Computed values

Crystal	Space group	System	Method	Remark	Result
monoclinic HfO<sub>2</sub>	P2<sub>1</sub>/c, no. 14	O self-interstitial next to the O self-interstitial (O<sub>i</sub>–O<sub>i</sub>), defect charge -2, C1 point symmetry	r2SCAN	-	O–O bond length at the defect 1.439 angstrom; total spin magnetic moment 0 μ_B
alpha-Al2O3	R-3c	interstitial O next to interstitial O, charge 0, C2 symmetry	HSE06 at r²SCAN's lattice	the structure may be metastable in r2SCAN	bond length O-O (the 2nd shortest at the defect) 1.346 Å; minimum O-O bond distance at the defect site 1.346 angstrom
alpha-quartz SiO<sub>2</sub>	-	O self-interstitial next to Sn substituting for Si (O<sub>i</sub>–Sn<sub>Si</sub>), defect charge +2, C1 point symmetry	r2SCAN	-	O–O bond length at the defect 1.225 angstrom; total spin magnetic moment 2 μ_B